Computed values

[r2SCAN] S_Si at the (112)[11̄0] symmetric tilt grain boundary in C11b WSi₂, ground-state solute position, one solute per 0.82 nm² of boundary: minimum S-Si distance from the solute = 2.24 angstrom, minimum S-W distance from the solute = 2.46 angstrom, q_Bader of the S solute = -1.21 e, Voronoi polyhedral volume of the S solute atom = 16.2 Å³
[ωB97M-V/SMD//B3LYP-D4] the aqueous cleavage of the Si-H bond of SiH(SiH3)2-H (a cluster model of silicon) by HF with HCl, 3 further explicit waters, etchant at 1 mol/L, its parts already together, direct path with no adduct (remark: this method missed its lab check): electronic energy change on forming the reactant complex from the isolated reactants = -23.1 kJ mol⁻¹, electronic energy of the transition state relative to the separated reactants (Si-F forms, Si-H breaks and 3 H transfers) = 46.9 kJ/mol, ΔE_elec of the product complex vs. separated reactants = -88.8 kJ mol⁻¹
[HSE06-D3(BJ)//r2SCAN+rVV10] LaF₃(0001) surface, reaction La* + 3 F* + H(Me2amd)(g) → La vacancy + LaF2(Me2amd)(g) + HF(g) (Me2amd = N,N'-dimethylacetamidinate) at a top La atom (originally bonded to 9 F), lateral cell area of 1.33 nm² (remark: r2SCAN+rVV10 missed its lab check on which materials etch): net reaction energy per atom removed = 6.17 eV
[r2SCAN-D4//ωB97X-D3(BJ)] gas-phase dissociative ionization e⁻ + HfCl(OMe)3 → Hf(OMe)3 + Cl⁺ + 2 e⁻ (remark: not checked against measurements): thermochemical reaction threshold ΔE(0 K) = 18.41 eV
[a collision-limit estimate on CCSD(T)//PBE0-D3(BJ) with Lindemann falloff] the gas-phase reaction BHI2 → BHI + I (remark: not checked against measurements): log10(k_max / s⁻¹) at 300 °C in 100 Pa N₂, with k_max an upper bound on the rate constant = -18.8
[transition-state theory on ωB97M-V//r2SCAN+rVV10] amorphous HfO₂ with 6.7 OH per 100 Å² of surface, reaction O-H* + MoO2Cl2 → O-MoO2Cl* + HCl, 1.19 nm² slab cell, gas phase at 10 Pa (remark: r2SCAN+rVV10 missed its lab check on sticking probabilities; a lower path may exist; one patch of a glass that a learned potential made; with estimated vibrations): Ea(from adsorbed state, 250 °C) in the Arrhenius rate law = 0.70 eV, log10(k/s⁻¹) from the adsorbed state at 250 °C = 6.6, log10 of the reverse rate constant in s⁻¹ at 250 °C = 11.1, log10 of the fraction of impinging molecules that react at 250 °C = 0.0
[r2SCAN+rVV10//rev-vdW-DF2] decomposition of surface-bound CH₃OH to surface-bound CH₂OH and H on Rh(111) with 7.0 coadsorbed Cl atoms per nm², simulation cell of 1.01 nm² in the surface plane (remark: the same calculation in rev-vdW-DF2 missed its lab check on clean surfaces' barriers; the slab's lower magnetic state isn't used): activation energy from the adsorbed reactant = 0.97 eV, reverse barrier referenced to the products adsorbed separately = 0.51 eV, apparent activation energy relative to the gas-phase reactant = 0.35 eV, change in transition-state energy from the clean surface, with both energies relative to the gas = 0.53 eV
[r2SCAN molecular dynamics] (0001) graphite surface, one impact of a neutral 5 eV Ar atom, projectile launched 60° from the normal, aimed to miss one top-layer carbon atom by 1.74 Å and another by 1.03 Å, 0 K substrate, taken when the projectile feels the strongest force (remark: one trajectory, not a mean): force on the bombarding species = 3.3 eV/Å, projectile–C nearest-neighbor distance = 2.45 angstrom, instantaneous penetration depth of the projectile from the topmost host atom (negative above it) = -2.30 angstrom
[r2SCAN+rVV10] amorphous SiCN:H with a hydrogen content of 21 at.% (simulation cell Si₄₆N₃₂C₂₆H₂₈), one Ar atom, guest stationary in the most stable position of one cell, its centre 2.35 Å from the nearest atom of the empty glass, nearest guest–host pair Ar–H at 2.39 Å (remark: the glass is a bond-switching model): ω_harm of the guest (highest mode, fixed host) = 100 cm^-1, 2nd highest harmonic vibrational wavenumber of the guest in the rigid glass = 50 cm^-1, ω_harm of the guest (3rd highest mode, fixed host) = 30 cm^-1
[B2GP-PLYP-D3(BJ)//ωB97X-D3(BJ)] the gas-phase dissociative electron attachment e⁻ + SiH3CH2SiH2Me → SiH2Me⁻ + CH2SiH3, parent molecule: 1,3-disilabutane (remark: not checked against measurements): thermochemical reaction threshold ΔE(0 K) = 2.75 eV
[HISS] Sn on In's site with added H near the interface of amorphous HfO2 on amorphous In2O3, 0.3 Å into the amorphous In2O3 from interface 1 (remark: one site in one model; its depth differs with its charge; not checked against measurements): energy released on binding a free H atom, with the Fermi level at the valence-band maximum of amorphous In₂O₃ = 6.06 eV, energy released on binding a free H atom, with the Fermi level at mid-gap of amorphous In₂O₃ = 4.57 eV, Eb(H) at EF = EC of a-In₂O₃ (vs. free H atom, Eb > 0 means bound) = 3.09 eV
[optB88-vdW//rev-vdW-DF2] CO adsorbed on Si-terminated hexagonal MoSi2(10-11) (remark: the same calculation in rev-vdW-DF2 missed its lab check on binding energies): adsorption Gibbs free energy ΔG_ads(T, p) at T = 200 °C and p = 10 Pa, harmonic approximation = -0.17 eV, adsorption Gibbs free energy ΔG_ads(T, p) at T = 300 °C and p = 10 Pa, harmonic approximation = 0.06 eV, adsorption Gibbs free energy ΔG_ads(T, p) at T = 400 °C and p = 10 Pa, harmonic approximation = 0.29 eV
[r2SCAN-D4//ωB97X-D3(BJ)] gas-phase EI fragmentation pathway RuCl₂(CO) + e⁻ → RuCl(CO) + Cl⁺ + 2e⁻ (remark: not checked against measurements; a ground state's spin is unsure): thermochemical reaction threshold ΔE(0 K) = 16.68 eV
[rev-vdW-DF2] the reaction CH2N(CH2)CH2C(CH2)O* → CH2C(CH2)O* + CH2NCH2* on Cu(111): C-N bond length in the transition state (breaking bond) = 2.20 angstrom, rigid-slab imaginary frequency at the first-order saddle point, given as a positive number = 285 cm^-1, q_Bader(ads) at the TS = -0.93 e, ZPE(TS) − ZPE(reactant state) = -0.13 eV
[harmonic transition-state theory on RPBE//rev-vdW-DF2] HBr(a) → Br(a) + H(a) dissociation step on the Al-terminated Al₃Ti(110) facet: log10 k_fwd (s⁻¹) at 200 °C = 11.0, log10 k_fwd (s⁻¹) at 300 °C = 11.2, log10 k_fwd (s⁻¹) at 400 °C = 11.3, log10 of the reverse reaction rate per site in s⁻¹ at unit coverages and 300 °C = 1.7, common logarithm of the reaction probability per molecule striking the surface from the gas at 300 °C = -3.1
[DD-r2SCAN] 4H-SiC (space group P6₃mc), Au interstitial (Auᵢ), total magnetization (μB): 1 for q = +2, 0 for q = +1, metastable minimum for q = +1 (remark: such values missed their lab check): vertical emission energy for radiative electron capture at charge state +2 = 2.54 eV, vertical optical ionization energy, electron to the conduction band, initial charge state +1 = 3.18 eV, photon energy of vertical emission on hole capture at charge +1, if radiative = 0.32 eV, vertical photoionisation energy for hole release from charge state +2 = 0.97 eV
[ωB97M-V/C-PCM//B3LYP-D4] the aqueous cleavage of the Si-N bond of Si(OH)3-NHSiF3 (a cluster model of silicon nitride) by acid hydrolysis with H3O⁺, 3 further explicit waters, etchant at 1 mol/L, associative path (remark: this method missed its lab check; the change with temperature is unreliable; probably too high, as the hydronium must stay beside the bond; ωB97M-V's Si-N barriers are far below those from measured etch rates): log10 of the per-bond transition state theory rate in s⁻¹ at 80 °C in 1 M etchant = 0.1, log10 of the per-bond transition state theory rate in s⁻¹ at 160 °C in 1 M etchant = 0.7
[LDA] polar orthorhombic (Pca21) ZrO2 with La on 6.25% of the cation sites and Mo on 3.12% of the cation sites, stress-free, one quasi-random Zr29La2MoO64 cell (remark: not checked against measurements): BH = 208 GPa, shear modulus G (VRH) = 99 GPa
[r2SCAN+rVV10] trisilylamine adsorbed on bare Si(100), with buckled dimers (p(2×2)), adsorbed without dissociation, 0.85/nm² (remark: at best metastable, as a reacted form is lower in r2SCAN+rVV10): substrate deformation energy E_def,sub = 0.38 eV, molecular deformation energy on adsorption = 0.79 eV, adsorbate-surface interaction energy relative to the deformed fragments = -2.21 eV, nonlocal dispersion contribution to the adsorption energy = -0.46 eV
[r2SCAN + spin-orbit coupling] Td-NbIrTe₄, structure optimized with r2SCAN, axes chosen so that c > b > a (remark: without dispersion, so weakly bound layers or chains may lie too far apart; its Fermi surface is small, so slight doping could change this greatly): ballistic conductance per unit area across the (111) plane = 0.0568 ×10¹⁵ S/m²
[HSE06 on r2SCAN geometries] amorphous form of InGaZnO₄, O atom (bonded to 1 In, 1 Ga and 1 Zn; 3.80 Å from the defect) at interstitial H (charge +1; as a hydroxyl; nearest metals In at 2.6 Å, Ga at 2.7 Å, Zn at 2.7 Å, Zn at 2.8 Å and Ga at 3.0 Å) (remark: such values missed their lab check; a learned potential made the glass): oxygen-17 quadrupolar coupling C_Q = 4.91 MHz
[RPBE//rev-vdW-DF2] surface-bound SiI₃CH₃ on (210)-oriented TiSi (silicon termination, axial lengths b < c < a) (remark: the same calculation in rev-vdW-DF2 missed its lab check; an adsorbate has partly split; some starts fell apart, so it may be short-lived): adsorption energy E_ads (negative = bound) = -0.32 eV, formation energy relative to CH₄(g), SiH₄(g), HI(g) and H₂(g) = -1.90 eV
[PBE0-D3(BJ)//ωB97X-D3(BJ)] gaseous CHBrI, name: bromoiodomethyl radical (remark: not checked against measurements): vertical ionization energy = 8.08 eV, EA (vertical) = 0.68 eV, electron affinity E(optimized neutral) − E(optimized anion) = 1.66 eV, anion vertical detachment energy = 2.60 eV
[HSE06 on r2SCAN+rVV10 geometries] monoclinic P21/c phase of ZrO₂ with 3.12% of the O atoms removed for charge compensation and 12.5% of the cations replaced by La, layer by layer, in adjacent cation planes normal to the b axis of the ferroelectric phase, Zr₂₈La₄O₆₂ supercell, zero stress (remark: not checked against measurements): calculated band gap (counting any defect levels) = 4.9 eV
[PBEsol] S occupying an Al site at the coincidence-site-lattice Σ7 (321)[1̄11] symmetric tilt boundary in CsCl-type RuAl, areal solute density 1/1.00 nm⁻² (remark: not checked against measurements): energy of the solute at its most stable segregation site minus that on a substitutional site in bulk RuAl = -0.90 eV
[LDA on r2SCAN+rVV10 geometries] unsupported 8-cation-layer (011) slab cleaved from ferroelectric o-Hf₀.₅Zr₀.₅O₂ (Pca21), polar c axis, alternating Hf and Zr planes, 1×2 supercell, 3 OH⁻ adsorbed on the positive surface and 3 H⁺ on the negative surface per 75 Å² cell (remark: not checked against measurements; includes the effect of the field from its faces' net charge; it may have no barrier to the lower form; rough, as the bare film leaves this phase; only metastable): H₂O adsorption energy per pair of charges placed on the faces, relative to the clean slab (negative if exothermic) = -1.521 eV
[PBEsol ΔSCF on r2SCAN+rVV10 geometries] bare NiSi(010), in the setting Pnma, whose b is the shortest axis, O atom (bonded to 2 Si of the surface) of reacted RuO4 (split into O3Ru (on Ni and Si) and O (on Si)), coverage 0.89 per nm² (remark: not checked against measurements; the thin slab distorts; the surface is metastable, as it has a lower form; other products may be lower): O 1s binding energy plus the adsorbate-free surface's work function minus the 1s binding energy of O bonded to Ru in gaseous RuO₄ = -3.98 eV
[CCSD(T)//PBE0-D3(BJ)] gas-phase reaction CH2CHCHCCH2 → CH2CHCHCCH + H: reaction enthalpy at 298 K = 350.2 kJ mol⁻¹
[r2SCAN+rVV10] hydroxylated wurtzite ZnO(0001), with 5.6 bridging OH per nm², band of the symmetric C-H stretch of CH3 bonded to Si (3 modes per cell) at the reacting site after the step O-H* + SiMe3(NMe2) → O-SiMe3* + HNMe2, 1.1 nm² cell (remark: such values missed their lab check in r2SCAN+rVV10; the slab has an unscreened polarization field; the product may have lower forms): harmonic band position averaged over modes with intensities as weights = 2994 cm^-1, anharmonicity-corrected wavenumber (Morse model) = 2865 cm^-1, harmonic frequency with H replaced by D = 2151 cm^-1
[r2SCAN+rVV10] Mg/Ti co-doped zinc-blende GaN (12.5% Mg and 12.5% Ti, as fractions of cation sites), stress-free, Ga₃₆Mg₆Ti₆N₄₈ SQS supercell, one configuration: ECN of N = 3.9, mean bond distance of N to its bonded neighbours = 1.954 angstrom
[HSE06 on r2SCAN geometries] GaN (space group P6₃mc), wurtzite, [0001] tension at a fixed hydrostatic pressure of 4 GPa, other stress components relaxed, stress and strain relative to the hydrostatic state (remark: on a coarse k-mesh that may miss the band edges): band-gap energy at the highest point of the r2SCAN stress–strain curve = 1.61 eV
[r2SCAN] Ni₂Si (space group Pnma), freestanding 0.35 nm thick membrane with (001) surface orientation, made, slab of 6 atomic planes cleaved to leave Ni 0.64 Å above the underlying Si plane on each face, conduction along [010] at 300 K (remark: not checked against measurements): ballistic conductance normalised to width = 5.53 G₀/nm, ballistic conductance normalised to cross-sectional area = 1.22 ×10¹⁵ S/m², (G_bal/A)/(G_bal/A)_bulk = 1.88, conductivity ratio σ/σ_bulk assuming equal, constant relaxation times = 2.40